NaNbO2S (space group P4/mmm), under an applied pressure of 15 GPa
functional: B3LYP+D3(BJ)
theoretical band-gap energy: 2.14 eV

HfSSe (space group P3m1), uniaxially strained by +1% along [11-20]
functional: LDA
theoretical band-gap energy: 0.41 eV